Simulation summary

Q: What does DD-PBE0 give for fluorine substituting for oxygen in amorphous InGaZnO4 with a low density of 5.24 g/cm³ (at an O site originally bonded to Ga at 1.86 Å, Ga at 1.90 Å, Zn at 2.03 Å, Zn at 2.27 Å) (remark: a learned potential made the glass; not checked against measurements; one site in one model)?
A: The energy change on filling the oxygen vacancy from ½F2 (charge 0 before and +1 after, Fermi level at the conduction band edge, negative if favourable) is -3.91 eV and the energy change on filling the oxygen vacancy from ½F2 (charge +2 before and +1 after, Fermi level at the conduction band edge, negative if favourable) is -4.46 eV.

Task: estimate the HSE06 (relaxed in HSE06) result for N_O in amorphous In-Ga-Zn-O (In:Ga:Zn = 3:1:1) (at an O site originally bonded to In at 2.10 Å, In at 2.18 Å, In at 2.23 Å, In at 2.40 Å) (remark: a learned potential made the glass; not checked against measurements, and a related check on crystals missed; one site in one model).
Answer: energy change on filling the oxygen vacancy from ½N2 (charge 0 before and -1 after, Fermi level at the conduction band edge, negative if favourable) 0.08 eV and energy change on filling the oxygen vacancy from ½N2 (charge +2 before and -1 after, Fermi level at the conduction band edge, negative if favourable) 0.46 eV